Simulation summary

With WC, we obtain for the (010) surface of Li2TiO3 (C2/c) (4.3 Å film) an electron affinity of 3.75 eV.
With r²SCAN, we obtain for Se<sub>S</sub> in a sheet of NbS<sub>2</sub>H (substitution level 1/18) (remark: doubtful) an electron affinity of 4.38 eV.
Calculations on the V<sub>2</sub>MoO<sub>6</sub> (101) surface (P4<sub>2</sub>/mnm) (8.1 Å slab) with HSE06 yield an electron affinity of 5.19 eV.
With PBEsol+D3, we obtain for the BaCF (010) surface (C2/m) (4.3 Å slab) an electron affinity of 0.84 eV.
Calculations on the (110) surface of Ge3C2 (Imm2) (8.1 Å film) with r²SCAN yield an electron affinity of 4.60 eV.
With r²SCAN, we obtain for the (10-10) surface of CsSnBi (P63mc) (4.0 Å film) an electron affinity of 3.59 eV.
Calculations on the ordered Cd<sub>0.75</sub>Zn<sub>0.25</sub>S (11-20) surface (R3m) (4.0 Å slab) with r²SCAN yield an electron affinity of 3.65 eV.
Calculations on neutral antisite C on the N sublattice (C_N) (site 2 of 2) in a sheet of ZnB₂C₈N₈ (zinc tetracyanoborate) (supercell of 19 atoms) with HSEsol (remark: doubtful) yield an electron affinity of 8.72 eV.
Calculations on the ordered Hg<sub>0.5</sub>Zn<sub>0.5</sub>Se<sub>0.5</sub>Te<sub>0.5</sub> (100) surface (Pmn2<sub>1</sub>) (8.5 Å slab) with optPBE-vdW yield an electron affinity of 4.37 eV.
With HSE06, we obtain for the (001) surface of AgBO2 (C2/c) (7.6 Å film) an electron affinity of 3.60 eV.
Calculations on the (100) surface of PbSnSe2 (P4/nmm) (8.7 Å film) with HSE06 yield an electron affinity of 3.50 eV.
With HLE17, we obtain for a sheet of Tl5InS4 (C2/m) (2 layers) an electron affinity of 4.16 eV.
Calculations on the CaTiN<sub>2</sub> (100) surface (Pmmn) (3.6 Å slab) with r²SCAN+rVV10 yield an electron affinity of 1.43 eV.
Calculations on the ordered In<sub>0.6</sub>Ga<sub>0.4</sub>P<sub>0.8</sub>Sb<sub>0.2</sub> (11-20) surface (R3m) (4.1 Å slab) with vdW-DF3-opt2 yield an electron affinity of 3.93 eV.
With PBEsol, we obtain for the (100) surface of TeSe (P212121) (9.5 Å film) an electron affinity of 4.62 eV.
With r²SCAN, we obtain for the YSc<sub>2</sub>InN<sub>4</sub> (110) surface (Imma) (11.5 Å slab) an electron affinity of 2.30 eV.